Calculated properties

Compound  Space group  Case  Functional  Remark  Result
Zr4VC2N3  Imm2  -  HSE06  -  density of states within about 0.4 eV of the Fermi level 0.316 states/eV per atom
anatase titania  -  Ag replacing Ti, 1 in 10  GW (G₀W₀@HSE06)  -  computed gap between filled and empty levels 1.953 eV
CoPt₃Ni₂  #12  -  r2SCAN  -  lattice constant a 13.72 Å; lattice constant b 2.694 Å; lattice constant c 4.531 Å; density 15.92 g/cm³; mean distance to the nearest neighbour 2.595 Å; β of the conventional cell 108.5 °
MnRuNiGa  #216  neutral Ni-on-Ga antisite defect, 32-atom cell, from the pure elements  PBEsol  doubtful: the cells may be in different spin or electronic states, so their differences needn't come from the stated change  formation energy 1.62 eV
Ca2TiGeO6  I4/m  -  HSE06  -  formation energy -2.84 eV/atom
Ag₂SnSe₃  -  (010) film, about 13 Å thick ({110} on the underlying cubic axes), with Te for the outermost Se  PBEsol  -  computed band gap 0.00 eV
(0001) Mg₃La surface  #194  7.9 Å film  HSE06  -  work function 3.26 eV
Ag₂TeSe₄  #55  Sb replacing Se (2-fold site), 1 in 16  mBEEF  doubtful: it includes the strain energy of another functional's geometry  substitution energy -0.49 eV
(112̄0) trizirconium tetranitride surface  #166  8.5 Å film  HSE06  -  surface energy 2.13 J/m2
ScRhCuAl  F-43m  (110) surface, 10.9 Å film  SevenNet-0 (machine-learned potential)  -  surface energy 1.16 J/m2
In₃GaAl₂N₃AsP₂  #1  -  r2SCAN  -  volume 17.8 Å³/atom
Pd₅Ag  #12  -  HISS  -  computed band gap 0.00 eV
(100) SrIrGe₃ surface  #107  13.3 Å film  r2SCAN+SOC  -  work function 3.90 eV
calcium pyroniobate  #12  -  sX-LDA  -  computed smallest direct gap 5.714 eV
BaPbHf₂O₆  #38  neutral Ba self-interstitial, 30-atom cell  HSE06  -  largest shift of a host atom 2.864 Å
(112̄0) TiSiC₂ surface  #156  4.9 Å film  r2SCAN  -  ionization energy 4.29 eV
(112̄0) MoPd₃ surface  #166  6.9 Å film  vdW-DF-cx  doubtful: it includes the strain energy of another functional's geometry  surface energy 2.43 J/m2
TlKS  #62  -  WC  -  median energy of the optical transitions 4.020 eV
MnCdAl₄O₈  #216  -  PBEsol+U+SOC  doubtful: it includes the strain energy of another functional's geometry  energy of mixing from CdAl2O4 and MnAl2O4 in the Fd-3m structure 4.571 meV/atom
Cs₂NH₅  #8  -  HSE06  -  computed smallest direct gap 3.989 eV
CdSn6ZnO8  Pm  neutral Sn vacancy (site 6 of 6), 32-atom cell  LDA  -  density of states within about 0.4 eV of the Fermi level 0.146 states/eV per atom
(001) manganese diantimonide surface  #205  12.9 Å film  HSE06  doubtful: it includes the strain energy of another functional's geometry  surface energy 0.85 J/m2
HfRhPdSn  #216  neutral Sn vacancy, 32-atom cell, from the pure elements  HSE06  doubtful: it includes the strain energy of another functional's geometry  formation energy 2.40 eV
(010) VNi₂Ge surface  #11  7.6 Å film  r2SCAN  -  surface energy 1.89 J/m2